| crystal | space group | case | experiment | method | bulk modulus K [GPa] |
|---|---|---|---|---|---|
| rock-salt BaSe | Fm-3m | on the r2SCAN+rVV10 structure | bulk modulus 36 GPa (rock-salt) | RPA | 41 |
| L10 IrNb | - | - | bulk modulus 301 GPa (CuAu type) | DFT (LDA) | 297 |